1. Rh₈Al₅Ga₃ (P1), P1 order with 50% unlike pairs: r²SCAN+SOC (remark: doubtful: it includes the strain energy of another functional's geometry) E_f -0.86 eV/atom
2. NiGeO₃ (Cmcm): PBEsol+DMFT max. long-lived d moment (PM state) 1.911 μB, max. instantaneous d moment 1.936 μB